{"formula": "(100)-oriented Si0.5Ge0.5 with every surface dimer passivated as Si–OH and Ge–H, on alternate sides of the dimer row", "case": "etch step (*Ge)2(*GeH)Si(OH) + HF(g) + HF(g) → (*Ge)2SiF(OH) + *GeH2 + HF(g) (HF breaking the Si-Ge dimer bond, with a second HF as the proton's relay), site: Si, initial bonds: O 1.66 Å, Ge 2.39 Å, Ge 2.39 Å, Ge 2.46 Å, bond broken: 2.46 Å, cell area: 1.22 nm²", "xc": "transition-state theory on rev-vdW-DF2//r2SCAN+rVV10", "remark": "r2SCAN+rVV10 missed its lab check on barriers; a higher saddle may lie on the way; one random arrangement of the alloy", "log base 10 of the per-second reaction rate constant of the adsorbed species at 25 °C": -9.7, "log base 10 of the per-second reaction rate constant of the adsorbed species at 250 °C": -0.1, "log base 10 of the per-second reaction rate constant of the adsorbed species at 600 °C": 5.0}
{"formula": "rocksalt MgO", "case": "Ti_Mg–Sc_Mg, charge 0, spin 3/2, about C2v symmetry, nucleus: Ti with 6 O at 2.17 to 2.23 Å, part of the defect and with the most spin", "xc": "PBEsol on HSE06 geometries", "net unpaired spin inside the atomic Voronoi polyhedron [electrons]": 1.837}
{"formula": "amorphous indium gallium zinc oxide with an atomic ratio of In:Ga:Zn = 1:3:6", "case": "Ga atom (with a share of the trapped electrons; neighbours O at 1.87, 1.99, 2.00 and 2.07 Å; nearest metal Ga at 2.47 Å; 2.6 Å from the defect) at interstitial H (charge -1; as a hydroxyl; nearest metals Zn at 2.4 Å, In at 2.6 Å, Ga at 2.6 Å, Ga at 2.6 Å and Zn at 2.7 Å)", "xc": "r2SCAN", "remark": "not checked against measurements; a learned potential made the glass; metals trap two of the electrons, and in HSE06 such forms are almost never as stable as charge +1; without the cell's charged background, about 0.2 eV higher per unit of positive charge; with the core hole its sign may differ", "initial-state Ga 1s core-level binding energy shift relative to the Ga average in the defect-free film [eV]": 0.11, "initial-state Ga 1s core-level binding energy shift relative to the same atom in the defect-free structure [eV]": 0.03}
{"formula": "hafnium nitride (HfN)", "sg": "Fm-3m", "case": "Ga hopping between interstitial positions", "xc": "PBEsol on r2SCAN geometries", "remark": "not checked against measurements; a lower path may be missing", "Em (3D) [eV]": 3.47, "dissolution energy of Ga at the rate-limiting saddle point (reference: bulk gallium) [eV]": 12.13, "diffusion barrier between interstitial sites, excluding paths that rest on a host atom's site [eV]": 0.87}
{"formula": "clean (111) surface of iridium", "case": "C atom (bonded to 3 H and C; one of 2 alike) of intact adsorbed HNEt2, coverage = 0.98/nm2", "xc": "r2SCAN+rVV10", "shortest C–H bond length [angstrom]": 1.09, "max. C-H bond distance [angstrom]": 1.10, "bond length d(C-C) [angstrom]": 1.51, "z coordinate relative to the highest non-hydrogen atom of the slab without adsorbate [angstrom]": 3.3}
{"formula": "dissociation of adsorbed CH3CH(CH3)OH into CH3C(CH3)OH* and H* on Ru(0001) bearing 1.3 1,5-cyclooctadiene per nm²", "case": "1.59 nm² cell, cod: 1,5-cyclooctadiene", "xc": "rev-vdW-DF2", "remark": "this method missed its lab check on clean surfaces' barriers; the clean surface's cell may differ in width", "ΔETS relative to the clean surface (gas-phase reference for both) [eV]": 0.16}
{"formula": "reaction Rh(hfac)(CO)2* → Rh(CO)2* + hfac* on Rh(211) precovered with 5.6 CO per nm²", "case": "1.78 nm² cell, hfac: hexafluoroacetylacetonate", "xc": "RPBE//rev-vdW-DF2", "remark": "the barrier may be too high, as the path starts above the reactants' lowest state; DFT didn't follow the whole path", "apparent activation energy relative to the gas-phase reactant [eV]": 2.59}
{"formula": "short-circuited capacitor of (100)-oriented tetragonal HfO2 (space group P42/nmc) with (0001)-oriented ruthenium electrodes", "case": "8 cation planes thick, clamped to the polar phase's lattice, pseudocubic indices, fourfold axis in the plane along the polar phase's long axis, hcp Ru strained to fit the film, abrupt single-domain model", "xc": "PBEsol with a finer k-mesh on r2SCAN+rVV10 geometries", "remark": "the same calculation in HSE06 missed its lab check; the electrode is strained by up to 6.4%; the film's middle turned polar", "Schottky barrier for electrons, averaged over the two electrodes [eV]": 1.97, "two-interface average hole barrier Φh [eV]": 2.36}
{"formula": "O interstitial near the SiO2/GaN(1-100) interface", "case": "in SiO2 (amorphous), d = 0.7 Å from interface 1, bonded neighbours 2 Ga + 1 Si and 1 Ga + 1 Si in charge states +2 and -2, respectively", "xc": "TASK", "remark": "one site in one model; includes a wider rearrangement of the stack; the defect moves or rebonds away from this site; the same calculation in HSE06 missed its lab check", "effective correlation energy U for defect charge q = +1 [eV]": 0.03, "effective correlation energy U for defect charge q = 0 [eV]": 1.42}
{"formula": "amorphous indium gallium zinc oxide with an atomic ratio of In:Ga:Zn = 1:3:2", "case": "Ga atom (neighbours O at 1.82, 1.83, 1.85 and 1.89 Å; nearest metal In at 3.01 Å; 4.78 Å from the defect) at an O vacancy holding one H (charge 0; as H on metal; the missing O was bonded to 1 In and 2 Ga; nearest metals Ga at 1.8 Å, Ga at 2.0 Å, In at 2.4 Å, Zn at 3.3 Å and In at 3.6 Å)", "xc": "HSE06 on r2SCAN geometries", "remark": "a learned potential made the glass; this form is never the stable one in HSE06", "atomic s spin population ρs in the PAW sphere [electrons]": 0.002, "p contribution to the atom's net spin in its projector augmented-wave (PAW) sphere [electrons]": 0.000, "d contribution to the atomic spin moment inside the PAW sphere [electrons]": 0.002}
{"formula": "aqueous-phase [Hg(NH2OH)2(H2O)3]2+", "case": "distorted square pyramidal, singlet, ligand bound by 2 amine N, protonated at O on N ×2; ligand, in any protonation state: hydroxylamine", "xc": "B3LYP-D4/C-PCM with no outer waters", "Hg–N(amine) bond length [angstrom]": 2.153, "shortest Hg–OH2 bond length [angstrom]": 2.568, "largest Hg–Ow bond distance [angstrom]": 2.748}
{"formula": "hydroxylated hexagonal La2O3(0001), with 10.0 OH per nm²", "case": "C atom (in C2H6AlO; bonded to 2 H, C and Al) of the adsorbed product of the step O-AlEt2* + H2O → O-AlEt(OH)* + C2H6 (earlier: AlEt3 monomer binds at O-H and loses Et as C2H6), coverage 0.83 per nm²", "xc": "PBEsol ΔSCF on r2SCAN+rVV10 geometries", "remark": "not checked against measurements; one of several forms of this termination; the surface is metastable, as it has a lower form; the product may have lower forms; a little less sure, as it converged slowly", "ΔEB(C 1s) with C bonded to 2 H, C and Al in gas-phase AlEt3 as zero [eV]": -1.54}
{"formula": "PbS", "sg": "Fm-3m", "case": "(111) surface, 17.3 Å slab, relaxed in the 1×1 cell, cut between atomic planes 1.73 Å apart, with Pb outermost on one side and S on the other, on the side cut with Pb outermost, for the outermost Pb atom", "xc": "r2SCAN", "remark": "may depend on the slab's thickness", "outward displacement from the ideal bulk position [angstrom]": 0.29, "lateral atomic relaxation from the bulk-truncated position [angstrom]": 0.00, "QTAIM atomic charge [e]": 0.70, "shortest lead-sulfur distance [angstrom]": 2.785, "local magnetic moment [Bohr magnetons]": 0.00}
{"formula": "Cu2O", "sg": "Pn-3m", "case": "Zn on Cu's site, net spin 0 μB at charge +1 and 1 μB at charge 0", "xc": "HSE06", "remark": "other motions may carry the capture; such barriers missed their lab check, and real ones can be far lower", "Marcus electron-capture barrier, q = +1 [eV]": 0.11}
{"formula": "amorphous InZnO_x (In/Zn = 1/5)", "case": "O atom (bonded to 1 In and 2 Zn; 2.16 Å from the defect) at an O vacancy (charge +2; the missing O was bonded to 1 In and 3 Zn; nearest metals Zn at 2.0 Å, Zn at 2.2 Å, Zn at 2.5 Å, In at 2.6 Å and In at 3.3 Å)", "xc": "LAK on r2SCAN geometries", "remark": "such values missed their lab check; a learned potential made the glass", "¹⁷O QCC (C_Q) [MHz]": 4.95}
{"formula": "amorphous InGaO_x (In/Ga = 1/5)", "case": "Ga atom (bonded to 4 O; 3.29 Å from the defect) at interstitial H (charge -1; as H on metal; nearest metals Ga at 1.6 Å, Ga at 2.3 Å, Ga at 2.4 Å, Ga at 2.8 Å and Ga at 3.0 Å)", "xc": "LAK on r2SCAN geometries", "remark": "such values missed their lab check; a learned potential made the glass; usually not the lowest form at this charge", "⁷¹Ga C_Q [MHz]": 24.9}